Computed values

orthorhombic HfZr₃Co₂ (Fmm2, #42) by r²SCAN -> per-atom electron population of the occupied Hf(5d) states 3.0, centre of gravity of the occupied Hf 5d states with respect to the Fermi energy -1.82 eV, per-atom electron population of the occupied Zr(4d) states 3.1, centre of gravity of the occupied Zr 4d states with respect to the Fermi energy -1.79 eV, per-atom electron population of the occupied Co(3d) states 7.8, centre of gravity of the occupied Co 3d states with respect to the Fermi energy -2.15 eV
Cs2PtHgH6 (P-3m1) by r²SCAN -> density of states effective mass for electrons 2.0 m_0, effective density of states in the conduction band at 300 K 7.2e+19 cm⁻³, energy offset of the second conduction band from the first 0.66 eV, hole eff. mass 1.1 m_0, hole density-of-states effective mass 3.0 m_0, 300 K effective density of valence-band states NV 1.3e+20 cm⁻³
orthorhombic SrMgPd₂In₄ (Amm2, #38) by r²SCAN -> average Bader charge of Sr 1.33 e, average Bader charge of Mg 1.48 e, average Bader charge of Pd -1.24 e, average Bader charge of In -0.08 e
cubic CrAsSe (P2₁3, #198) by r²SCAN -> per-atom electron population of the occupied Se(4p) states 4.4, normalized first moment of the occupied Se 4p projected density of states about the VBM -3.30 eV
BaHf(BO3)2 (R-3c) by r²SCAN -> incompressibility 100 GPa
rhombohedral Sb₃Te (R3̄m, #166) by r2SCAN+rVV10 -> absorptive part of the interband relative permittivity at 0.5 eV 87, absorptive part of the interband relative permittivity at 0.75 eV 109, absorptive part of the interband relative permittivity at 1 eV 64, absorptive part of the interband relative permittivity at 1.25 eV 29, absorptive part of the interband relative permittivity at 1.5 eV 21, absorptive part of the interband relative permittivity at 2 eV 9.0
rhombohedral SrNi(SO₄)₂ (R3̄, #148) by r2SCAN+U -> B/G 1.59, longitudinal speed of sound 5.60 km s⁻¹, transverse acoustic velocity 3.27 km s⁻¹, vm 3.63 km s⁻¹, Debye temp. 477 K, minimum phonon thermal conductivity 1.3 W/m·K
NiSiAsP2 (Cm) by r²SCAN -> density of states at the Fermi level 0.28 per eV per atom
Pd4Pt4Al (I4/mmm) by r²SCAN -> absorptive part of the interband relative permittivity at 0.5 eV 106, absorptive part of the interband relative permittivity at 0.75 eV 61, absorptive part of the interband relative permittivity at 1 eV 43, absorptive part of the interband relative permittivity at 1.25 eV 31, absorptive part of the interband relative permittivity at 1.5 eV 27, absorptive part of the interband relative permittivity at 2 eV 20
monoclinic InV₂O₆ (C2, #5) by r2SCAN+U -> magnetic Curie temperature 19 K, TMF 24 K, Curie–Weiss θ 24 K, bandwidth of the spin-wave dispersion 17 meV, spin stiffness D 59 meV Å², exchange stiffness A 0.24 pJ/m
trigonal Ba₄Ta₂O₉ (P3̄c1, #165) by r²SCAN -> formation energy from the elements -3.1 eV/atom
monoclinic RaIrCl₆ (C2/c, #15) by HSE06 -> largest unsigned sphere-projected magnetic moment among iridium sites 0.57 μ_B
monoclinic SrRh₂Sb₂ (C2/m, #12) by r²SCAN -> Sr 4d partial density of states at the Fermi level per eV per Sr atom 0.21, Rh 4d partial density of states at the Fermi level per eV per Rh atom 0.42, Sb 5s partial density of states at the Fermi level per eV per Sb atom 0.038, Sb 5p partial density of states at the Fermi level per eV per Sb atom 0.28
trigonal CePaCo₂P₂ (P3̄m1, #164) by r²SCAN -> magnetization M 0.0 Bohr magnetons per atom
rhombohedral RbK₂Rh₃F₁₂ (R3̄m, #166) by r2SCAN shifted to the HSE06 gap -> optical absorption edge at 1 μm⁻¹ (direct transitions only) 3.40 eV, computed energy difference ΔE (absorption onset minus band gap) 0.07 eV, optical absorption edge at 10 μm⁻¹ (direct transitions only) 3.59 eV, α_dir(589 nm) 0.00 per μm, maximum theoretical PV efficiency for a 0.5-micrometer-thick absorber (direct absorption only) 1.7 %
tetragonal Sc₃Cu₄ (I4/mmm, #139) by r²SCAN -> cell volume per atom 16 Å³/atom